Calculated properties

DFT-r2SCAN run on YSiF7 (P21) finished: Y-site V_zz = -5.99 ×10²¹ V/m², Y quadrupolar asymmetry parameter η_Q = 0.75, Si-site V_zz = 0.45 ×10²¹ V/m², Si quadrupolar asymmetry parameter η_Q = 0.52
DFT-r2SCAN run on trigonal V2ScBiO8 (P-3m1) finished: Bi-site V_zz = -33.0 ×10²¹ V/m², Bi quadrupolar asymmetry parameter η_Q = 0.00, magnitude of C_Q(Bi) = 337 MHz, highest Bi NQR frequency = 56.1 MHz, Sc-site V_zz = -3.32 ×10²¹ V/m², Sc quadrupolar asymmetry parameter η_Q = 0.00
r2SCAN+rVV10 run on tetragonal SnRhSr (P4/nmm) finished: Sr-site V_zz = -0.72 ×10²¹ V/m², Sr quadrupolar asymmetry parameter η_Q = 0.00, magnitude of C_Q(Sr) = 5.33 MHz, highest Sr NQR frequency = 0.888 MHz, Rh-site V_zz = -2.07 ×10²¹ V/m², Rh quadrupolar asymmetry parameter η_Q = 0.00
r2SCAN+U run on RbCaNpBr6 (P-31c) finished: Rb-site V_zz = -0.39 ×10²¹ V/m², Rb quadrupolar asymmetry parameter η_Q = 0.00, magnitude of C_Q(Rb) = 1.26 MHz, highest Rb NQR frequency = 0.629 MHz, Ca-site V_zz = 0.158 ×10²¹ V/m², Ca quadrupolar asymmetry parameter η_Q = 0.00
DFT-r2SCAN run on monoclinic Ga2MnSe2S2 (C2) finished: Mn-site V_zz = -2.39 ×10²¹ V/m², Mn quadrupolar asymmetry parameter η_Q = 0.48, magnitude of C_Q(Mn) = 19.1 MHz, highest Mn NQR frequency = 5.50 MHz, Se-site V_zz = -20.5 ×10²¹ V/m², Se quadrupolar asymmetry parameter η_Q = 0.71
DFT-r2SCAN run on tetragonal HgCs2F4 (I4/mmm) finished: Cs-site V_zz = -3.22 ×10²¹ V/m², Cs quadrupolar asymmetry parameter η_Q = 0.00, magnitude of C_Q(Cs) = 0.267 MHz, highest Cs NQR frequency = 0.057 MHz
DFT-r2SCAN run on MnHf3N4 (I4/mmm) finished: Mn-site V_zz = 1.57 ×10²¹ V/m², Mn quadrupolar asymmetry parameter η_Q = 0.04, magnitude of C_Q(Mn) = 12.5 MHz, highest Mn NQR frequency = 3.76 MHz
DFT-r2SCAN run on tetragonal LuKCs2F6 (I4/m) finished: Cs-site V_zz = -1.55 ×10²¹ V/m², Cs quadrupolar asymmetry parameter η_Q = 0.00, magnitude of C_Q(Cs) = 0.128 MHz, highest Cs NQR frequency = 0.028 MHz, K-site V_zz = 0.067 ×10²¹ V/m², K quadrupolar asymmetry parameter η_Q = 0.00
DFT-r2SCAN run on Y2Ni3Ge4 (Cmce) finished: Y-site V_zz = -4.11 ×10²¹ V/m², Y quadrupolar asymmetry parameter η_Q = 0.71
r2SCAN+U run on Ag6NiF12 (R-3) finished: Ag-site V_zz = -9.06 ×10²¹ V/m², Ag quadrupolar asymmetry parameter η_Q = 0.54, Ni-site V_zz = -0.38 ×10²¹ V/m², Ni quadrupolar asymmetry parameter η_Q = 0.00, magnitude of C_Q(Ni) = 1.48 MHz, highest Ni NQR frequency = 0.741 MHz
r2SCAN+rVV10 run on Ta3VMoSe10 (R3m) finished: V-site V_zz = -6.06 ×10²¹ V/m², V quadrupolar asymmetry parameter η_Q = 0.00, magnitude of C_Q(V) = 7.62 MHz, highest V NQR frequency = 1.63 MHz, Mo-site V_zz = -8.18 ×10²¹ V/m², Mo quadrupolar asymmetry parameter η_Q = 0.00
DFT-r2SCAN run on monoclinic Ir2RuLa6 (P2_1/c) finished: Ru-site V_zz = -3.80 ×10²¹ V/m², Ru quadrupolar asymmetry parameter η_Q = 0.35, magnitude of C_Q(Ru) = 42.3 MHz, highest Ru NQR frequency = 12.4 MHz